{"formula": "amorphous mixed oxide of indium, gallium and zinc in the atomic proportions 2:1:2", "case": "O atom (neighbours Ga at 1.91 Å (which has 5 O), Zn at 1.93 Å (4 O), Zn at 1.97 Å (5 O)), defect-free, quenched sample 6, 1 eV broadening, energy scale calibrated to ZnO's measured peak", "xc": "r2SCAN with a full core hole", "remark": "such values missed their lab check; a learned potential made the glass", "X-ray absorption onset E_onset at the O K edge (0.25 Mb criterion) [eV]": 531.80, "center of mass of the O K-edge XAS spectrum between 528 and 548 eV [eV]": 538.55, "O K-edge XAS peak position (1st of 3 peaks) [eV]": 534.6, "O K-edge XAS peak position (peak 2 of 3) [eV]": 538.8, "O K-edge photoabsorption peak location (no. 3 of 3) [eV]": 543.7}
{"formula": "monoclinic P21/c phase of Hf0.5Zr0.5O2 with 1.56% uncompensated vacancies on the O sublattice", "case": "clamped to the polar phase's (001) plane at 0% biaxial strain, in its own lowest orientation, one quasi-random Hf16Zr16O63 cell", "xc": "LDA", "remark": "not checked against measurements", "total energy relative to the ferroelectric orthorhombic (Pca2_1) film [meV per formula unit]": -34.0}
{"formula": "alpha-quartz SiO2", "case": "silver-for-silicon substitution (Ag_Si), charge +1, spin 1, about C1 symmetry, nucleus: O with 2 Si at 1.60 to 1.62 Å, 5.35 Å from the atom with the most spin", "xc": "r2SCAN on HSE06 geometries", "remark": "a lower, rearranged state exists; may be spin-contaminated; in a test radical the isotropic part was over 25% off the all-electron value", "¹⁷O hyperfine coupling (Axx + Ayy + Azz)/3 [MHz]": -2.31, "anisotropic part b of the ¹⁷O hyperfine interaction (A∥ = a_iso + 2b) [MHz]": -5.80}
{"formula": "a free-standing (101) film of 6 cation layers cut from tetragonal (P42/nmc) ZrO2", "case": "indexed on a 3.6 × 3.6 × 5.2 Å cell, with 2 H2O taken up on each face, doped with 1 Al for Zr and 1 interstitial H per 45 Å² cell, dopants in the outermost cation layer", "xc": "PBEsol on r2SCAN+rVV10 geometries", "remark": "not checked against measurements; sensitive to the arrangement of H", "vacuum-level step change ΔΔE_vac (doped minus undoped, dopant side minus opposite side) [eV]": 0.28}
{"formula": "bare monoclinic HfO2(-111)", "case": "Cl atom (bonded to Hf of the surface) of the adsorbed product of the step TiCl3* → TiCl2* + Cl* (earlier: TiCl4 dissociates at its bond to Cl), coverage 0.76 per nm²", "xc": "PBEsol ΔSCF on r2SCAN+rVV10 geometries", "remark": "its lab check passed, but had no case like this; the product may have lower forms", "Cl 2p3/2 binding energy (referenced to the vacuum level of the adsorbate-free surface, calibrated to one measured line) [eV]": 203.41}
{"formula": "zircon-type ZrSiO4", "case": "potassium-for-silicon substitution (K_Si)", "xc": "r2SCAN with HSE06 band edges", "highest stable defect charge state [e]": 2, "lower limit of the stable charge states [e]": -3}
{"formula": "Ge-Ge bond oxidation of Ge(GeH3)3-GeH3 (germanium cluster model) by H2O2 with HCl in aqueous solution", "case": "3 further explicit waters, etchant at 1 mol/L, its parts already together, one-step oxidation", "xc": "ωB97M-V/C-PCM//B3LYP-D4", "remark": "this method missed its lab check; probably too high, as this functional overestimates saddles with a long O-O bond; ωB97M-V's barriers for Ge and SiGe are far above those from measured etch rates", "activation free energy at 25 °C (largest rise from the reactants or any earlier minimum) [kJ/mol]": 153.5, "decadic logarithm of the Eyring–Polanyi rate per bond in s⁻¹ at 25 °C with the pre-formed etchant complex at 1 mol dm⁻³": -14.1}
{"formula": "bixbyite In2O3", "case": "gallium-vacancy pair (Ga_In–V_In), on the In site with 6 O neighbours at a mean 2.18 Å and the In site with 6 O neighbours at a mean 2.19 Å, net spin 1 μB at charge -2 and 0 μB at charge -3, in a metastable form at charge -2", "xc": "HSE06 + one-dimensional multiphonon theory", "remark": "one charge is never the lowest (negative U); the carrier changes its orbital on the way; the host also self-traps holes; from an extrapolated curve; near or past the s-wave limit, so it only shows fast capture; such values missed their lab check badly, and real capture can be far faster", "hole capture cross section by direct multiphonon emission at room temperature for the defect in charge state -3 [cm²]": 1.1e-14, "hole capture cross section by direct multiphonon emission at 150 K for the defect in charge state -3 [cm²]": 7.5e-15, "hole capture cross section by direct multiphonon emission at 450 K for the defect in charge state -3 [cm²]": 1.8e-14, "hole capture coefficient Cp at room temperature by direct multiphonon capture, initial charge state -3 [cm³/s]": 5.8e-08, "activation energy of the hole capture cross section near 300 K for charge state -3 [eV]": 0.03}
{"formula": "bare β-Ga2O3(010)", "case": "surface Ga atom (bonded to 5 O; 1.8 Å below the adsorbate-free surface's top heavy atom) beside reacted SiH2Cl2 (split into SiH2 (on O) and 2 × Cl (on Ga)), coverage 0.73 per nm²", "xc": "HSE06 ΔSCF on r2SCAN+rVV10 geometries", "remark": "its lab check passed, but had no case like this; the surface is metastable, as it has a lower form; its calibration, in a metal, may not carry over; other products may be lower", "Ga 2p3/2 binding energy (referenced to the vacuum level of the adsorbate-free surface, calibrated to one measured line) [eV]": 1123.95}
{"formula": "C", "sg": "Fd-3m", "case": "Li on C's site, charge -1, spin 1, about Cs symmetry, nucleus: Li with 6 C at 1.68 to 2.45 Å, part of the defect, 1.81 Å from the atom with the most spin", "xc": "PBEsol on HSE06 geometries", "⁷Li isotropic hyperfine coupling constant [MHz]": 6.81, "⁷Li dipolar hyperfine coupling T (A∥ = a_iso + 2T) [MHz]": -2.61, "e²qQ/h for ⁷Li [MHz]": 0.56, "Voronoi atomic spin population ρ [electrons]": 0.195}
{"formula": "bare monoclinic ZrO2(-111)", "case": "C atom (bonded to H and 2 C; one of 4 alike) of intact adsorbed benzotriazole, coverage 0.75 per nm²", "xc": "HSE06 ΔSCF on r2SCAN+rVV10 geometries", "remark": "its lab check passed, but had no case like this", "C 1s binding energy (referenced to the vacuum level of the adsorbate-free surface, calibrated to one measured line) [eV]": 290.91}
{"formula": "substrate-free ZrO2 film with a thickness of 6 cation layers, cut parallel to the (111) plane of the polar Pca21 crystal", "case": "polar axis c, with 1 × (OH⁻ added on the positive face and H⁺ added on the negative face), doped with 2 Gd for Zr and 1 O vacancy per 46 Å² cell, dopants in the outermost cation layer at the polarization's negative face", "xc": "r2SCAN+rVV10", "remark": "not checked against measurements; includes a lasting rearrangement of the host", "mean change on doping in the bond vectors of cation layer 1, counted from the polarization's positive face [angstrom]": 0.00, "mean change on doping in the bond vectors of cation layer 2, counted from the polarization's positive face [angstrom]": 0.00, "mean change on doping in the bond vectors of cation layer 3, counted from the polarization's positive face [angstrom]": 0.01, "mean change on doping in the bond vectors of cation layer 4, counted from the polarization's positive face [angstrom]": 0.02, "mean change on doping in the bond vectors of cation layer 5, counted from the polarization's positive face [angstrom]": 0.11, "mean change on doping in the bond vectors of cation layer 6, counted from the polarization's positive face [angstrom]": 0.64}